GGA-PBEsol gives Pb2ZrHfO6 (R3m) an electron effective mass m* of 0.35 m0.